Q: What does mBEEF give for Be4 Hg1 Se2 Te3 (R3m) (remark: doubtful: it includes the strain energy of another functional's geometry)?
A: The E_form is -0.44 eV per atom.